DFT results

Compound; System; Functional; Remark; Oxygen K-edge photoabsorption cross section at peak 1 of 4 [Mb]; O K-edge XANES peak height (absolute cross section, 2nd of 4 peaks) [Mb]; Absolute height of the 3rd of 4 oxygen K-edge absorption peaks [Mb]; Maximum cross-section of the 4th of 4 peaks in the O K-edge absorption spectrum [Mb]
low-density amorphous structure of InGaZnO4 at 4.75 grams per cubic centimetre; O atom (neighbours Ga at 1.90 Å (which has 4 O), In at 2.02 Å (4 O), In at 2.07 Å (5 O)), defect-free quenched configuration #8, spectral broadening 1 eV, measured ZnO peak used as the energy calibration standard; r2SCAN with a full core hole; "not checked against measurements; a learned potential made the glass"; 0.88; 0.95; 0.49; 0.48